DFT results

MS2 predicts that a sheet of tungsten(IV) telluride (WTe₂) has an electron affinity (EA) of 3.60 eV.